At the HSE03 level, the (001) surface of ScAu4 (I4/m) (6.0 Å film) shows a calculated E_gap of 0.00 eV. At the HSE06 hybrid DFT level, Cr1 Pd3 Ti4 (P4/mmm, #123) shows a calculated E_gap of 0.00 eV. At the GW (G0W0@r2SCAN) level, In3 Sc4 Se8 Tl1 (R-3m, #166) shows a calculated E_gap of 0.69 eV. At the PBEsol+D3(BJ) level, the (100) facet of As1 Hg1 Sb1 Sn3 (P21/m, #11) (8.7 Å film) shows a calculated E_gap of 0.00 eV. According to HSE12s, Ca1 Cu1 Ga1 La1 (F-43m, #216) has a calculated E_gap of 0.00 eV. According to HSE06 hybrid DFT, the (110) facet of Cl3 I1 Pd1 Rb2 (Amm2, #38) (4.1 Å film) has a calculated E_gap of 3.22 eV. At the WC level, Li2YLuF8 (I-4) shows a calculated E_gap of 7.53 eV. According to DFT (PBEsol), Ge1 Pd2 Si1 Ti1 (I4mm, #107) has a calculated E_gap of 0.00 eV. According to HSEsol+SOC, the (010) surface of Pt2GeSi2 (P21/m) (7.2 Å film) has a calculated E_gap of 0.00 eV. According to HSE06 hybrid DFT, the (111) facet of Ga1 Ti3 (Pm-3m, #221) (9.2 Å film) has a calculated E_gap of 0.00 eV. At the r2SCAN meta-GGA level, the (100) surface of TaMo6 (I4/mmm) (6.3 Å film) shows a calculated E_gap of 0.00 eV. At the HSE12s level, the (100) facet of Ta1 W5 (C2/m, #12) (19.0 Å film) shows a calculated E_gap of 0.00 eV. According to HSE06 hybrid DFT, the (11-20) surface of Rb2NaMnH6 (P-3m1) (11.9 Å film) has a calculated E_gap of 1.70 eV. According to HISS, the (10-10) facet of Ag1 Cu2 Sb2 Sr1 (P-3m1, #164) (3.8 Å film) has a calculated E_gap of 0.00 eV. At the r2SCAN meta-GGA level, the (010) surface of Ni7Zn3 (C2/m) (7.2 Å film) shows a calculated E_gap of 0.00 eV. At the HSE06 hybrid DFT level, the (100) facet of Al3 Ba1 Zn1 (I-4m2, #119) (13.4 Å film) shows a calculated E_gap of 0.00 eV. According to DFT-LDA, the (0001) facet of Co1 Ru2 (P-3m1, #164) (18.9 Å film) has a calculated E_gap of 0.00 eV. At the HSE06 hybrid DFT level, Cd2 Hg2 S1 Se4 Zn1 (Cm, #8) shows a calculated E_gap of 0.92 eV. At the EV93 level, the (100) facet of As1 Fe1 Se1 (P21/c, #14) (10.7 Å film) shows a calculated E_gap of 0.19 eV. Experimentally, bulk As1 Fe1 Se1 (arsenopyrite type, P21/c) has a band gap of 0.6 eV (ceramic, thermal gap, from data at 600-900 K, resistivity versus temperature). At the SCAN+rVV10 level, the (11-20) surface of V6Mo (R-3) (11.1 Å film) shows a calculated E_gap of 0.00 eV. At the DFT (PBEsol) level, the (010) facet of Ag1 Cu1 Ni1 Sn1 (P21/m, #11) (8.6 Å film) shows a calculated E_gap of 0.00 eV. According to sX-LDA, the (11-20) surface of InAl4P3Sb2 (R3m) (8.2 Å film) has a calculated E_gap of 1.26 eV. According to PBEsol+DMFT, the (010) facet of B4 Mn2 Ta1 (Immm, #71) (6.2 Å film) has a calculated E_gap of 0.00 eV. At the optPBE-vdW level, the (010) surface of Ca3Cu2O5 (Immm) (3.8 Å film) shows a calculated E_gap of 0.00 eV.